Calculated properties

According to r2SCAN with HSE06 band edges, a La dopant on a Ba site in Ba2YTaO6 (space group Fm-3m) (in the growth that favours it most) (remark: further charges may be stable; The perfect crystal gains by a distortion that a defect or a carrier set off in another calculation, so it is probably unstable at 0 K, and these numbers are for the undistorted form) has a formation energy in the +1 charge state with the Fermi level at the valence band maximum of -3.42 eV.

According to r2SCAN with HSE06 band edges, a Co dopant on a C site in Si2(CN2)N2 (space group Aea2) (in equilibrium with the phases into which the crystal would decompose) has a formation energy in the 0 charge state with the Fermi level at the valence band maximum of 4.41 eV, a formation energy in the -1 charge state with the Fermi level at the valence band maximum of 7.53 eV, a formation energy in the -2 charge state with the Fermi level at the valence band maximum of 11.30 eV and a formation energy in the -3 charge state with the Fermi level at the valence band maximum of 16.20 eV.

At the r2SCAN with HSE06 band edges level, Bi on Al's site in rhombohedral BiAlO3 (space group R3c) (in the growth that favours it most) (remark: further charges may be stable) shows a formation energy in the +2 charge state with the Fermi level at the valence band maximum of -1.48 eV and a formation energy in the +1 charge state with the Fermi level at the valence band maximum of 1.07 eV.

According to r2SCAN with HSE06 band edges, antisite Ca on the Bi sublattice in Ca2BiO2(AsO4) (space group Cmc21) (in the growth that favours it most) has a formation energy in the 0 charge state with the Fermi level at the valence band maximum of 0.97 eV.

According to r2SCAN with HSE06 band edges, Ba on In's site in BaIn2O4 (space group P21/m) (site 2e at 0.35 0.25 0.87, in the growth that favours it most) has a formation energy in the 0 charge state with the Fermi level at the valence band maximum of 2.49 eV and a formation energy in the -1 charge state with the Fermi level at the valence band maximum of 3.65 eV.

At the r2SCAN with HSE06 band edges level, a La-site vacancy in LaSb3O9 (space group Cmcm) (in the growth that favours it most) shows a formation energy in the +3 charge state with the Fermi level at the valence band maximum of 5.08 eV.

According to r2SCAN with HSE06 band edges, interstitial vanadium in Bi4V2O11 (space group P-1) (in the growth that favours it most) (remark: further charges may be stable) has a formation energy in the +5 charge state with the Fermi level at the valence band maximum of -6.89 eV, a formation energy in the +3 charge state with the Fermi level at the valence band maximum of -2.29 eV and a formation energy in the +2 charge state with the Fermi level at the valence band maximum of 0.29 eV.

According to r2SCAN with HSE06 band edges, antisite F on the O sublattice in Ba2Ti4O9F2 (space group C2/m) (site 4i at 0.12 0 0.35, in the growth that favours it most) (remark: further charges may be stable) has a formation energy in the 0 charge state with the Fermi level at the valence band maximum of 0.15 eV.

According to r2SCAN with HSE06 band edges, interstitial Si in orthorhombic Ba2SiO4 (space group Pnma) (in the growth that favours it most) has a formation energy in the +2 charge state with the Fermi level at the valence band maximum of -2.92 eV and a formation energy in the +1 charge state with the Fermi level at the valence band maximum of 0.77 eV.

According to r2SCAN with HSE06 band edges, a Sn dopant on a Sb site in schafarzikite-type ZnSb2O4 (in the growth that favours it most) has a formation energy in the +1 charge state with the Fermi level at the valence band maximum of 0.83 eV.

At the r2SCAN with HSE06 band edges level, Sm on Ba's site in scheelite-type BaWO4 (space group I41/a) (in the growth that favours it most) (remark: further charges may be stable) shows a formation energy in the 0 charge state with the Fermi level at the valence band maximum of 1.14 eV.

According to r2SCAN with HSE06 band edges, an interstitial B atom in ZnInGaO4 (space group R3m) (in the growth that favours it most) (remark: further charges may be stable) has a formation energy in the +3 charge state with the Fermi level at the valence band maximum of -5.28 eV.

At the r2SCAN with HSE06 band edges level, a S dopant on an O site in strontianite (SrCO3) (space group Pnma) (site 4c at 0.1 0.25 0.59, in the growth that favours it most) (remark: further charges may be stable) shows a formation energy in the +1 charge state with the Fermi level at the valence band maximum of -0.29 eV.

At the r2SCAN with HSE06 band edges level, a La dopant on a Ba site in LiBa2ReN4 (space group P21/m) (site 2e at 0.76 0.25 0.95, in the growth that favours it most) (remark: further charges may be stable) shows a formation energy in the 0 charge state with the Fermi level at the valence band maximum of 0.52 eV.

According to r2SCAN with HSE06 band edges, interstitial Zr in Ruddlesden-Popper Ba2ZrO4 (in the growth that favours it most) (remark: further charges may be stable) has a formation energy in the +2 charge state with the Fermi level at the valence band maximum of -1.66 eV.

According to r2SCAN with HSE06 band edges, antisite Zr on the W sublattice in orthorhombic Zr2WO4(PO4)2 (in the growth that favours it most) has a formation energy in the +1 charge state with the Fermi level at the valence band maximum of 3.23 eV, a formation energy in the -1 charge state with the Fermi level at the valence band maximum of 6.47 eV and a formation energy in the -2 charge state with the Fermi level at the valence band maximum of 8.53 eV.

According to r2SCAN with HSE06 band edges, a Mn dopant on a Sr site in Sr3B2S6 (space group C2/c) (site 8f at 0.16 0.49 0.59, in the growth that favours it most) has a formation energy in the +1 charge state with the Fermi level at the valence band maximum of 0.69 eV and a formation energy in the 0 charge state with the Fermi level at the valence band maximum of 1.21 eV.

At the r2SCAN with HSE06 band edges level, a C dopant on an O site in anatase TiO2 (space group I41/amd) (in the growth that favours it most) (remark: further charges may be stable) shows a formation energy in the +4 charge state with the Fermi level at the valence band maximum of -8.79 eV, a formation energy in the +2 charge state with the Fermi level at the valence band maximum of -1.97 eV, a formation energy in the +1 charge state with the Fermi level at the valence band maximum of 0.98 eV, a formation energy in the 0 charge state with the Fermi level at the valence band maximum of 4.13 eV, a formation energy in the -1 charge state with the Fermi level at the valence band maximum of 7.18 eV and a formation energy in the -2 charge state with the Fermi level at the valence band maximum of 9.79 eV.

According to r2SCAN with HSE06 band edges, a C dopant on a N site in Li8N2Se (space group I41md) (in the growth that favours it most) has a formation energy in the +2 charge state with the Fermi level at the valence band maximum of -0.34 eV.

According to r2SCAN with HSE06 band edges, C on O's site in KErO2 (space group R-3m) (in the growth that favours it most) (remark: further charges may be stable) has a formation energy in the +2 charge state with the Fermi level at the valence band maximum of 0.36 eV.

According to r2SCAN with HSE06 band edges, a W dopant on a Ta site in LiTaO3 (space group Pnma) (in the growth that favours it most) has a formation energy in the +1 charge state with the Fermi level at the valence band maximum of -2.54 eV, a formation energy in the 0 charge state with the Fermi level at the valence band maximum of 0.84 eV and a formation energy in the -1 charge state with the Fermi level at the valence band maximum of 4.99 eV.

According to r2SCAN with HSE06 band edges, a Mn dopant on a Mo site in BaMo3O10 (space group P21/c) (site 4e at 0.35 0.63 0.41, in the growth that favours it most) (remark: further charges may be stable) has a formation energy in the +1 charge state with the Fermi level at the valence band maximum of 0.77 eV.

According to r2SCAN with HSE06 band edges, a Pb dopant on a Bi site in orthorhombic BiVO4 (in the growth that favours it most) has a formation energy in the +1 charge state with the Fermi level at the valence band maximum of 0.28 eV.

According to r2SCAN with HSE06 band edges, a Sn dopant on a Bi site in α-Bi2O3 (site 4e at 0.02 0.18 0.36, in the growth that favours it most) has a formation energy in the +1 charge state with the Fermi level at the valence band maximum of -0.70 eV.

At the r2SCAN with HSE06 band edges level, a Hf-site vacancy in CeHf3O8 (space group P1) (site 1a at 0.48 0.51 0.95, in the growth that favours it most) shows a formation energy in the +4 charge state with the Fermi level at the valence band maximum of 2.44 eV.

According to r2SCAN with HSE06 band edges, antisite Mg on the Ag sublattice in Ag2MgGeO4 (space group I-4) (site 2a at 0 0 0, in equilibrium with the phases into which the crystal would decompose) (remark: further charges may be stable) has a formation energy in the +1 charge state with the Fermi level at the valence band maximum of -0.47 eV.

According to r2SCAN with HSE06 band edges, a Cl dopant on an O site in Ba2SrO3 (space group Immm) (site 4j at 0.5 0 0.15, in the growth that favours it most) (remark: further charges may be stable) has a formation energy in the +1 charge state with the Fermi level at the valence band maximum of -2.05 eV and a formation energy in the 0 charge state with the Fermi level at the valence band maximum of 1.49 eV.

According to r2SCAN with HSE06 band edges, a Mn dopant on a Rh site in Rh2O3(II) (in the growth that favours it most) (remark: further charges may be stable) has a formation energy in the +1 charge state with the Fermi level at the valence band maximum of -0.73 eV and a formation energy in the 0 charge state with the Fermi level at the valence band maximum of 0.48 eV.

At the r2SCAN with HSE06 band edges level, a S dopant on a Cl site in KZn2(BO3)Cl2 (space group R32) (in the growth that favours it most) shows a formation energy in the +3 charge state with the Fermi level at the valence band maximum of 0.25 eV, a formation energy in the +2 charge state with the Fermi level at the valence band maximum of 0.20 eV and a formation energy in the +1 charge state with the Fermi level at the valence band maximum of 0.67 eV.

According to r2SCAN with HSE06 band edges, a Si dopant on an Al site in SrAlF5 (space group P21/c) (site 4e at 0.3 0.21 0.66, in the growth that favours it most) has a formation energy in the +1 charge state with the Fermi level at the valence band maximum of -5.52 eV, a formation energy in the 0 charge state with the Fermi level at the valence band maximum of 3.27 eV and a formation energy in the -1 charge state with the Fermi level at the valence band maximum of 10.06 eV.

At the r2SCAN with HSE06 band edges level, interstitial Ta in monoclinic ZrO2 (space group P21/c) (in the growth that favours it most) (remark: further charges may be stable) shows a formation energy in the +1 charge state with the Fermi level at the valence band maximum of 1.16 eV.

At the r2SCAN+rVV10 with HSE06 band edges level, a F dopant on an O site in ZrOTe (space group P4/nmm) (in the growth that favours it most) (remark: further charges may be stable) shows a formation energy in the +1 charge state with the Fermi level at the valence band maximum of -0.18 eV.